First-principles data

Pt2Si in I4/mmm, 0.2 at.% excess Pt
functional: r²SCAN + transition-state theory with r²SCAN vibrations
remark: this method missed its lab check on diffusion in compounds; a lower path may exist
Arrhenius activation energy at 300 °C of the net-transport (not tracer) diffusivity of Pt (along c): 3.29 eV
log10 of the net-transport (not tracer) diffusivity of Pt in cm²/s at 100 °C (along c): -43.1
log10 of the net-transport (not tracer) diffusivity of Pt in cm²/s at 300 °C (along c): -27.6
log10 of the net-transport (not tracer) diffusivity of Pt in cm²/s at 400 °C (along c): -23.3
prefactor of the net-transport (not tracer) diffusivity of Pt (along c): 20 cm²/s
activation volume of the net-transport (not tracer) diffusivity of Pt (along c): 0.07 atomic volumes